Zr2N2O in C2/m, (001) surface, 12.2 Å film by r2SCAN+D3(BJ)-ATM → surface energy 1.10 J/m2
Ag3Sn in P63/mmc, (10-10) surface, 10.3 Å film by r²SCAN → surface energy 0.71 J/m2
(10-10)-oriented PdCa3Ba surface in P6_3/mmc, no. 194, 7.0 Å film by r2SCAN+SOC (remark: doubtful: it includes the strain energy of another functional's geometry) → surface energy 0.40 J/m2
(110)-oriented Cu3InO2 surface in Cmce, no. 64, 6.9 Å film by N12 (remark: doubtful: it includes the strain energy of another functional's geometry) → surface energy 0.41 J/m2
(010)-oriented Ti5NbC6 surface in C2/m, no. 12, 9.2 Å film by r²SCAN → surface energy 3.78 J/m2
Y6Al2N in Fm-3m, (111) surface, 21.9 Å film by LDA (remark: doubtful: it includes the strain energy of another functional's geometry) → surface energy 1.26 J/m2
(010)-oriented SnAuSbTe3 surface in P2_1/m, no. 11, 6.4 Å film by PET-OMat-S (machine-learned potential) → surface energy 0.16 J/m2
(10-10)-oriented NiCoGe surface in P-62m, no. 189, 5.7 Å film by r²SCAN → surface energy 1.57 J/m2
(110)-oriented Cu2PtCo surface in P4mm, no. 99, 7.5 Å film by PBEsol → surface energy 2.23 J/m2
(001)-oriented ZnAg2F5 surface in Cmcm, no. 63, 5.3 Å film by SevenNet-l3i5 (machine-learned potential) → surface energy 0.21 J/m2
(010)-oriented AgBaF6 surface in C2/m, no. 12, 11.5 Å film by LDA (remark: doubtful) → surface energy 0.41 J/m2
(010)-oriented Bi2AgSe3Cl surface in P2_1/m, no. 11, 10.2 Å film by HISS (remark: doubtful: it includes the strain energy of another functional's geometry) → surface energy 0.38 J/m2
(110)-oriented orthorhombic platinum monosilicide surface in Pnma, no. 62, 6.1 Å film by WC (remark: doubtful: it includes the strain energy of another functional's geometry) → surface energy 1.81 J/m2
(110)-oriented CoCaLiH6 surface in F-43m, no. 216, 7.1 Å film by vdW-DF-C09 → surface energy 0.86 J/m2
CoPSe in Pbca, (001) surface, 5.5 Å film by PBEsol → surface energy 0.68 J/m2
(10-10)-oriented Cu2CaSi surface in P6_3/mmc, no. 194, 10.5 Å film by r2SCAN+rVV10 → surface energy 1.66 J/m2